Q: What does DFT-HSE06 give for SrZn2O3 [Immm]?
A: The complexity factor of the holes in HSE06 is 5.0, the hole mass in HSE06, in the lightest direction is 0.44 mₑ, the hole mass in HSE06, in the heaviest direction is 5.40 mₑ, the least vertical distance from the holes' band to the next, near its edge, in HSE06 is 0.64 eV, the assured complexity factor of the holes in HSE06 is 5.0 and the assured density-of-states mass of the holes in HSE06 is 3.23 mₑ.

Q: What does r²SCAN+rVV10 give for S1 Te1 Y1 [Cmcm]?
A: The energy of formation is -1.73 eV/atom.

Q: What does DFT-r2SCAN give for the Ca3 Ir1 Si3(001) surface [Imm2]?
A: The surface energy is 0.55 J/m2.

Task: estimate the r²SCAN+rVV10 result for the Ag1 Ta2 Te4(001) surface [Pm].
Answer: surface energy 0.53 J/m2

Task: estimate the r²SCAN with the coupling to phonons result for Heusler ScCu2In [Fm-3m].
Answer: Sommerfeld coefficient γ in r2SCAN 4.73 mJ/(mol K²)

Task: estimate the DFT-r2SCAN result for Mn1 Pd6 Zn5 [Cmmm].
Answer: energy of formation -0.58 eV/atom

Q: What does DFT-r2SCAN give for Mn3Ni9Ga4 [Pm-3m]?
A: The largest atomic moment is 3.67 μB, the magnetisation is 0.94 T, the size of the spin polarisation at Fermi level is 39 % and the lead of parallel spins over the best other order is 83 meV per magnetic atom.

Task: estimate the a thermal average over PBEsol's bands (fitted to HSE06's, with spin-orbit coupling) result for Be1 Te2 Zn1 [I-42d] (carriers: electrons).
Answer: electrons' conductivity mass 0.39 mₑ

Q: What does r²SCAN with independent particles and HSE06's gap, at 589 nm give for alpha-Bi2O2(SeO3) [Aem2]?
A: The birefringence at 589 nm, if that lies below the direct gap is 0.077 and the refractive index at 589 nm, if that lies below the direct gap is 2.18.

Q: What does r²SCAN+rVV10 give for Ba1 O4 Tb2 [Pnma]?
A: The density is 7.89 g/cm³ and the energy above competing phases is -40 meV/atom.

Task: estimate the an independent-particle absorption spectrum (r²SCAN, shifted to HSE06's gap) result for Ga1 In3 Sb4 [I-42m].
Answer: theoretical height of the onset of absorption above the band gap 0.09 eV, birefringence at 589 nm 0.015 and refractive index at 589 nm 4.90

Q: What does r²SCAN+rVV10 give for Al1 Cd2 Cu1 Te4 [I-42m]?
A: The shear modulus is 18 GPa and the Young's modulus is 49 GPa.

Task: estimate the DFT-r2SCAN result for B1 Pt3 Zn1 [R-3m].
Answer: energy of formation -0.43 eV/atom

Task: estimate the DFT-r2SCAN result for FeTiTe [F-43m].
Answer: lattice thermal conductivity along a at 300 K by the Boltzmann equation in r2SCAN 24.16 W/(m K), lattice thermal conductivity along b at 300 K by the Boltzmann equation in r2SCAN 24.16 W/(m K), lattice thermal conductivity along c at 300 K by the Boltzmann equation in r2SCAN 24.16 W/(m K), free path beyond which half of the heat is carried at 300 K by the Boltzmann equation in r2SCAN 66.2 nm, mean lattice thermal conductivity with one isotope of each element at 300 K by the Boltzmann equation in r2SCAN 25.68 W/(m K) and share of the heat-carrying phonons' scattering that is by four-phonon collisions at 300 K by the Boltzmann equation in r2SCAN 2.7 %

Q: What does r²SCANh give for monoclinic AlNbO4 (remark: without LO-TO splitting)?
A: The top optical phonon is 950 cm-1.

Q: What does Boltzmann equation in r²SCAN+rVV10 give for Ge1 Sc2 Te4 [C2/m]?
A: The share of the lattice thermal conductivity that is tunnelling between modes at 300 K by the Boltzmann equation in r2SCAN is 14.44 %, the ratio of the best direction's lattice thermal conductivity to the worst's at 300 K by the Boltzmann equation in r2SCAN is 1.30, the lattice thermal conductivity in its worst direction at 300 K by the Boltzmann equation in r2SCAN is 1.05 W/(m K), the mean width of the phonons, as a share of their frequency, at 300 K by the Boltzmann equation in r2SCAN is 4.21 % and the mean lattice thermal conductivity at 300 K by the Boltzmann equation in r2SCAN is 1.17 W/(m K).

Task: estimate the DFT-r2SCAN result for O4 Ta1 V1 [I41md].
Answer: bulk modulus 232 GPa

Q: What does DFT-r2SCAN give for Mn1 Rh3 [Pm-3m]?
A: The density is 10.99 g/cm³, the energy above competing phases is 6 meV/atom, the cohesive energy is 5.09 eV/atom and the states at Fermi level is 1.02 per eV per atom.

Q: What does r²SCAN+rVV10 give for YCuIn2 [I4/mmm]?
A: The volume is 21.0 Å³/atom.

Q: What does r²SCAN+DMFT at 600 K with J = 1.2 eV and a fixed double counting give for YFe5B2 [Immm] (j: 1.2, double counting: fixed, bands: r2scan, kelvin: 600)?
A: The resistivity's change with a tenth of the assumed scattering rate is 3 %, the paramagnet's power factor at 600 K by DMFT is 0.0 μW/(cm K²) and the paramagnet's electronic thermal conductivity at 600 K by DMFT is 10.7 W/(m K).

Q: What does r²SCAN, from the optical spectrum give for RhZn6 [C2/c]?
A: The plasma energy of the free electrons is 5.33 eV.

Task: estimate the r²SCAN+rVV10 result for Br1 H1 S1 Sr1 [P63mc].
Answer: volume 25.9 Å³/atom

Q: What does DFT-HSE06 give for ilmenite-type LiNbO3?
A: The theoretical least direct gap is 5.50 eV and the theoretical band gap with spin-orbit coupling is 5.50 eV.
Experiment gives LiNbO3 (R3c) a smallest direct gap of 4.3 eV (single crystal, 298 K, direct transition). Experiment gives LiNbO3 (trigonal, R3c) a band gap of 4.2 eV (single crystal).

Q: What does DFT-r2SCAN give for Y4Ni3Al [Pmm2]?
A: The net moment is 0.00 μB/atom.